{"compound": "Al₂Co", "space_group": "P-62m", "method": "DFT-r2SCAN", "unscreened plasma energy of free electrons [eV]": 4.00, "least unscreened plasma energy over polarisations [eV]": 3.06, "lowest plasmon [eV]": 18.78, "sunlight absorbed by an opaque piece [%]": 48, "daylight through a 10 nm film [%]": 29, "width of hyperbolic range [eV]": 0.00}
{"compound": "rock-salt FK", "method": "r2SCAN shifted to the HSE06 gap", "refractive index at long wavelengths": 1.39, "electronic permittivity": 1.94, "refractive index at 589 nm": 1.40, "Abbe number": 100, "onset of direct absorption at 1 per μm [eV]": 8.27, "calculated onset above band gap [eV]": 0.01, "observed": "refractive index = 1.352 (cubic), electronic permittivity = 1.85"}
{"compound": "O₈P₂Ta", "space_group": "Pnma", "method": "DFT-r2SCAN", "net magnetic moment [μB per atom]": 0.1}
{"compound": "NPdSc₃", "space_group": "Cmcm", "method": "DFT-r2SCAN", "mean Bader charge (Sc) [e]": 1.45, "mean Bader charge (Pd) [e]": -2.32, "mean Bader charge (N) [e]": -2.02}
{"compound": "Br₆CsKPa", "space_group": "P-31c", "method": "r2SCAN+rVV10", "site moments (Pa) [μB]": 0.97}
{"compound": "C₈H₁₆N₂O₁₂Se₂V₂", "space_group": "P-1", "method": "r2SCAN+rVV10", "electron mass within layers [m_e]": 47, "electron density of states mass [m_e]": 18, "effective density of conduction states at 300 K [per cm³]": 2e+21, "distance to the next conduction band of its spin [eV]": 0.00, "hole density of states mass [m_e]": 18, "effective density of valence states at 300 K [per cm³]": 1.9e+21}
{"compound": "ordered Sr₀.₂Ca₀.₈Mg", "space_group": "P4/mmm", "method": "DFT-r2SCAN", "plasma frequency [eV]": 5.09, "rms Fermi velocity [×10⁵ m/s]": 6.36, "resistivity times mean free path [×10⁻¹⁶ Ω m²]": 12.9, "lowest plasma frequency [eV]": 4.89, "highest plasma frequency [eV]": 5.18, "resistivity times mean free path along best axis [×10⁻¹⁶ Ω m²]": 12.5}
{"compound": "Al₃Ba₅Ga₂Sn", "space_group": "P-6m2", "method": "DFT-r2SCAN", "electrons per atom (filled shells, Ba 5p)": 6.0, "band centre from the Fermi level (filled shells, Ba 5p) [eV]": -14.02, "electrons per atom (filled shells, Ga 4s)": 1.4, "band centre from the Fermi level (filled shells, Ga 4s) [eV]": -5.61, "electrons per atom (filled shells, Ga 4p)": 2.8, "band centre from the Fermi level (filled shells, Ga 4p) [eV]": -1.74}
{"compound": "SrTe2", "space_group": "Pnma", "method": "r2SCAN+rVV10", "mean Bader basin volume (Sr) [Å³]": 19.8, "mean Bader basin volume (Te) [Å³]": 39.5}
{"compound": "LaNiRhSbSn", "space_group": "P4/nmm", "method": "DFT-r2SCAN", "resistivity times mean free path along worst axis [×10⁻¹⁶ Ω m²]": 21.1}
{"compound": "Mg₁₄MnNiO₁₆", "space_group": "Pmmm", "method": "r2SCAN+U", "volume [Å³ per atom]": 9}
{"compound": "AgCsPuS₂Se", "space_group": "P2₁/m", "method": "r2SCAN+rVV10", "net magnetic moment [μB per atom]": 0.7}
{"compound": "Hf4CuGe4", "space_group": "C2/m", "method": "DFT-r2SCAN", "reflectance (450 nm) [%]": 47, "reflectance (550 nm) [%]": 48, "reflectance (633 nm) [%]": 49, "reflectance (650 nm) [%]": 50}
{"compound": "C7H7ClCuNO", "space_group": "P21/c", "method": "r2SCAN+rVV10", "distance to the next valence band [eV]": 0.00}
{"compound": "AgGa₃Sr₂", "space_group": "Fmmm", "method": "DFT-r2SCAN", "permittivity at 633 nm (ε1)": -11, "permittivity at 633 nm (ε2)": 9.1}
{"compound": "C26H22MnN12", "space_group": "P-1", "method": "r2SCAN+rVV10", "mean electron effective mass [electron masses]": 7.40}
{"compound": "KCuUSe3", "space_group": "Cmcm", "method": "r2SCAN+rVV10", "other spins edge below the valence band top [eV]": 0.59, "other spins edge above the conduction band bottom [eV]": 1.00}
{"compound": "PPtRb", "space_group": "P-6m2", "method": "r2SCAN+rVV10", "plasma frequency [eV]": 5.87, "rms Fermi velocity [×10⁵ m/s]": 6.88, "resistivity times mean free path [×10⁻¹⁶ Ω m²]": 11.3, "lowest plasma frequency [eV]": 0.57, "highest plasma frequency [eV]": 7.17, "resistivity times mean free path along best axis [×10⁻¹⁶ Ω m²]": 7.63}
{"compound": "MgTiPd2Sb2", "space_group": "I-42d", "method": "DFT-r2SCAN", "volume [Å³ per atom]": 20}
{"compound": "Ca₂Cu₂S₅Th", "space_group": "C2/m", "method": "DFT-r2SCAN", "electrons per atom (filled shells, Cu 3d)": 9.7, "band centre from the valence band top (filled shells, Cu 3d) [eV]": -1.98, "electrons per atom (filled shells, Th 6d)": 2.4, "electrons per atom (filled shells, Th 5f)": 0.7, "band centre from the valence band top (filled shells, Th 5f) [eV]": -1.99, "electrons per atom (filled shells, S 3p)": 5.0}
{"compound": "Bi₂Na₃Se₆U", "space_group": "C2/m", "method": "r2SCAN+rVV10", "field gradient Vzz (Bi) [×10²¹ V/m²]": -7.65, "field gradient's asymmetry (Bi)": 0.03, "quadrupole coupling size (Bi) [MHz]": 78.1, "highest NQR line (Bi) [MHz]": 13.0}
{"compound": "GdHg3", "space_group": "P63/mmc", "method": "DFT-r2SCAN", "width of hyperbolic range [eV]": 0.00, "mean interband ε2 from 800 to 2500 nm": 49}
{"compound": "hexagonal MnTe", "method": "r2SCAN+rVV10", "energy above hull [meV/atom]": 12, "cohesive energy [eV/atom]": 3.54, "density [g/cm³]": 6.31, "formation energy with spin-orbit coupling [eV/atom]": -0.546, "observed": "cohesive energy = 585 kJ/mol (heats of formation), density = 6 g/cm³ (hexagonal, 298 K), formation enthalpy = -26.6 kcal/mol (298 K, calorimetry)"}
{"compound": "In₂SbSc₅", "space_group": "I4/mcm", "method": "DFT-r2SCAN", "volume [Å³ per atom]": 23}
{"compound": "NiSnSb", "space_group": "Pmn21", "method": "DFT-r2SCAN", "states at Fermi level with spin-orbit coupling [per eV per atom]": 0.30}
{"compound": "TmNi3Ga2", "space_group": "P6/mmm", "method": "DFT-r2SCAN", "remark": "metallic, and in good metals electrons carry most of the heat", "bulk over shear modulus": 2.04, "longitudinal sound speed [km/s]": 5.05, "transverse sound speed [km/s]": 2.75, "mean sound speed [km/s]": 3.07, "Debye temperature [K]": 376, "minimum lattice thermal conductivity [W/(m K)]": 0.99}
{"compound": "RuNb3S6", "space_group": "P6322", "method": "DFT-r2SCAN", "mean Bader charge (Ru) [e]": 0.68, "mean Bader charge (Nb) [e]": 1.56, "mean Bader charge (S) [e]": -0.89}
{"compound": "AlCa₂Pt₂", "space_group": "C2/c", "method": "DFT-r2SCAN", "nearest neighbours (Pt–Al) [Å]": 2.50, "nearest neighbours (Ca–Pt) [Å]": 3.06}
{"compound": "V3WIr4", "space_group": "Pmmm", "method": "DFT-r2SCAN", "volume [Å³ per atom]": 14}
{"compound": "BaIn₂La", "space_group": "P4/mmm", "method": "DFT-r2SCAN", "elastic constant (C11) [GPa]": 45.0, "elastic constant (C12) [GPa]": 30.3, "elastic constant (C13) [GPa]": 29.2, "elastic constant (C33) [GPa]": 51.1, "elastic constant (C44) [GPa]": 26.3, "elastic constant (C66) [GPa]": 33.3}
{"compound": "GeS₂Tl", "space_group": "Pnma", "method": "r2SCAN+rVV10", "electrons per atom (filled shells, Tl 6s)": 1.9, "band centre from the valence band top (filled shells, Tl 6s) [eV]": -4.03, "electrons per atom (filled shells, Tl 6p)": 0.9, "electrons per atom (filled shells, Ge 4s)": 1.4, "band centre from the valence band top (filled shells, Ge 4s) [eV]": -8.42, "electrons per atom (filled shells, Ge 4p)": 2.1}
{"compound": "RbPbAs", "space_group": "P63mc", "method": "r2SCAN+rVV10", "formation energy [eV per atom]": -0.5}